At the N12 level, orthorhombic Cu2SiS3 (Cmc21, #36) shows a reciprocal of the direction-averaged inverse hole effective mass of 0.862 m0.
According to SCAN, monoclinic Bi4S5Se (C2/m, #12) (remark: doubtful) has a reciprocal of the direction-averaged inverse hole effective mass of 0.927 m0.
At the mTASK level, tetragonal NaAg4Cl5 (sodium silver chloride) (I4/mmm, #139) shows a reciprocal of the direction-averaged inverse hole effective mass of 0.830 m0.
At the hybrid DFT (HSE06) level, trigonal Rb2KTa3O9 (rubidium potassium tantalum oxide) (P3m1, #156) (remark: doubtful) shows a reciprocal of the direction-averaged inverse hole effective mass of 1.400 m0.